Computed values

Compound & Case & Theory & Remark & Result \\
\hline
interstitial H near the SiO$_{2}$/Si$_{0.5}$Ge$_{0.5}$(001) interface, with the Si$_{0.5}$Ge$_{0.5}$ strained to Si & 2.1 Å into the Si0.5Ge0.5 from interface 1, bonded to 2 Si at charge +1, bonded to 1 Si at charge -1 & TASK & one site in one model; a metastable level in HSE06; includes a wider rearrangement of the stack; the same calculation in HSE06 missed its lab check & +1/0 trap level above the Si$_{0.5}$Ge$_{0.5}$ valence band edge 0.25 eV \\
the gas-phase dissociative electron attachment e⁻ + Ta(CF3)F4 → TaF4 + CF3⁻ & - & PBE0-D3(BJ)//ωB97X-D3(BJ) & not checked against measurements & thermochemical threshold E$_{th}$(0 K) 1.05 eV \\
scission of surface-bound SiCl(CH3)2 into surface-bound SiClCH3 and CH3 on W(110) & - & optB88-vdW//rev-vdW-DF2 & the same calculation in rev-vdW-DF2 missed its lab check; further bonds break past the saddle & intrinsic activation energy of the surface step, from the adsorbed reactant 0.57 eV \\
the reaction MoF6* → MoF5* + F* on Mo(110) precovered with 5.3 NH per nm² & 1.12 nm² cell & harmonic transition-state theory on optB88-vdW//rev-vdW-DF2 & the same calculation in rev-vdW-DF2 missed its lab check on clean surfaces' barriers; the layer rearranges into a higher form than its reference, and a lower one may exist; DFT didn't follow the whole path; the saddle is mainly another motion than the bond's breaking; may be too fast, as any rise to the separated fragments isn't counted & log10 of the forward rate constant in s⁻¹ at 200 °C 11.6; log10 of the forward rate constant in s⁻¹ at 300 °C 11.7; log10 of the forward rate constant in s⁻¹ at 400 °C 11.8 \\
Ru(0001), with a full layer of H in fcc hollows & surface Ru atom (bonded to 2 H and 9 Ru, and to O of the adsorbate; level with the adsorbate-free surface's top heavy atom; one of 2 alike) beside reacted Co(CO)3(NO) (turned into C3HCoNO4 (with H from the slab, on H and Ru)), coverage 0.99 per nm² & r2SCAN on r2SCAN+rVV10 geometries & other products may be lower & Bader effective charge of ruthenium in the ground state 0.28 e; Bader charge on Ru in the core-hole state, including the charge of the hole -0.04 e \\
reaction TaF$_{5}$(g) + 13/2 SiH$_{2}$I$_{2}$(g) → TaSi$_{2}$(s) + 5/4 SiF$_{4}$(g) + 13/4 SiI$_{4}$(g) + 13/2 H$_{2}$(g) & - & RPBE//rev-vdW-DF2 & this method missed its lab check, putting depositions too far uphill & reaction energy (electronic) -1.46 eV; ΔG at 200 °C with each gas at 1 bar -2.58 eV; ΔG at 300 °C with each gas at 1 bar -2.78 eV; ΔG at 400 °C with each gas at 1 bar -3.00 eV \\
CH4 adsorbed on fluorinated α-Al2O3(0001), with 15.3 bridging F per nm² & coverage 0.73 per nm², intact & RPA+rSE@PBEsol//r2SCAN+rVV10 & not checked against measurements & energy of adsorption, negative when adsorption is favorable -0.09 eV \\
gas-phase dissociative ionization e⁻ + SiMe(NH2)2 → SiMe(NH2)⁺ + NH2 + 2 e⁻ & - & ωB97M-V//ωB97X-D3(BJ) & not checked against measurements & thermochemical threshold E$_{th}$(0 K) 10.61 eV \\